Crystal  Case  Theory  Remark  Result
52.2°-misoriented bicrystal of CsCl-type RhAl with Rh replaced by Al at the asymmetric Σ75 (3 -4 0)/(2 -11 10) interface  antisites at 1.5 at./nm² in the lowest-energy distribution found  RPBE  not checked against measurements; a lower structure may exist  total segregation energy divided by the number of antisite atoms (from substitutional sites in bulk RhAl, negative if bound) -2.46 eV
Si substituting for Rh at the coincidence interface of RhAl(110) with O-terminated α-quartz SiO2(0001)  one solute atom per 1.25 nm², matched at 10:6 surface cells, rotated by 0°, SiO2 strained by 0.9% and -1.1%  r2SCAN  not checked against measurements; an idealized interface, with no sites tried inside the SiO2; the partner has distorted  ΔE_seg for the lowest-energy segregation site, bulk RhAl substitutional reference (negative = attractive) -6.48 eV